Calculated properties

LaIrCoO6 (P312), at 4 GPa; optB88-vdW; density of states within about 0.2 eV of the Fermi level 0.539 states/eV per atom; spin polarisation near the Fermi level 8.02 %; largest spin moment on one atom 0.915 μB
PbMg2Cl6 (P-31m), +1.12% shear strain between [1-100] and [11-20]; DFT-PBEsol; median energy of the optical transitions 8.491 eV; energy relative to the unstrained cell 0.161 meV/atom; shear stress 0.181 GPa
TaPt2Se3Te3 (Cm); rVV10; energy of formation -0.30 eV per atom
Co5Al (P-62m), biaxial ε∥ = +2%, (0001) plane; PBEsol+DMFT; calculated band gap 0.00 eV